Simulation summary

[GeF(H2O)2]+ in aqueous media, S = 0 state in trigonal-pyramidal geometry by ωB97M-V/SMD//B3LYP-D4 with no outer waters → Wiberg bond order from Ge to F 0.67, Wiberg bond order from Ge to water 0.45